Compound, Space group, System, Theory, Volume change [%]
Al2 B2 Ga1 Sb5, No. 160, at 6 GPa, r²SCAN, -7.488
C3 Si1 Zr8, No. 166, at 12 GPa, r²SCAN, -9.202
Ge3Sn4C3, R3m, at 10 GPa, r²SCAN, -10.31
Bi1 Ge3 Sc1 Te6, No. 160, at 2 GPa, r2SCAN+rVV10, -5.322
Br6 Cs1 Os1, No. 166, at 1 GPa, HSE06, -9.526
ordered Sc0.5Ga0.5N, No. 156, at 6 GPa, PBEsol, -3.555
MoCo2Pt, I4/mmm, at 5 GPa, PBEsol, -1.815
GeSiC2, R3m, at 1.5 GPa, r2SCAN+rVV10, -2.076
ordered Cd0.4Zn0.6Se0.6Te0.4, No. 160, at 0.5 GPa, HSE06, -0.969
Sn2Pt3S5Se5, P3m1, at 2 GPa, r2SCAN+D3(BJ), -5.564
C4H8N3O4As, No. 1, at 1 GPa, r2SCAN+D3(BJ), -5.585
ordered SrHf0.5Ti0.5O3, No. 123, at 7.5 GPa, HSE06, -3.702
In3BN2P2, P3m1, at 1.5 GPa, r²SCAN, -1.404
ordered Ga0.375Al0.625P0.125As0.875, No. 160, at 3 GPa, HSE06, -3.637
tetragonal SrZrO3, No. 140, at 3 GPa, r²SCAN, -1.817
Ba2 Bi1 O6 Ta1, No. 148, at 9 GPa, PBEsol, -5.751
Fe4 Ni1 Pt4, No. 139, at 4 GPa, PBEsol, -1.679
Pt4S, P-421c, at 10 GPa, r²SCAN, -4.301
Pb4Sn2Se5Te, P3m1, at 6 GPa, PBEsol, -8.996
PtAg, R-3m, at 2.5 GPa, r²SCAN, -1.355
Ba2 O7 Sn2 Sr1, No. 139, at 5 GPa, r²SCAN, -3.495
Ti2V2C3, R3m, at 3 GPa, r²SCAN, -1.334
FeCoPt, P63/mmc, at 6 GPa, PBEsol, -2.335
ordered TaSnS3.5Se0.5, No. 156, at 0.5 GPa, r2SCAN+D3(BJ), -1.478
Hf2Pt2S3Se5, P3m1, at 4 GPa, r2SCAN+D3(BJ), -8.441
Pb2 Sn1 Te4 Zn1, No. 123, at 2 GPa, r²SCAN, -4.231
Bi2 Ga1 S6 Sb1, No. 160, at 3 GPa, r2SCAN+D3(BJ), -6.486
ordered Zr0.2Ti0.8Se2, No. 164, at 3 GPa, r2SCAN+D3(BJ), -6.922
La2 Mo1 O6, No. 121, at 12 GPa, r²SCAN, -8.851
Ba1 In3 Mg1, No. 119, at 1 GPa, r²SCAN, -2.309
Co1 Fe2 Ni2 Pd3, No. 160, at 6 GPa, r²SCAN, -2.963
Ca3 O14 Sc3 Sn2 Ta1, No. 150, at 6 GPa, HSE06, -5.002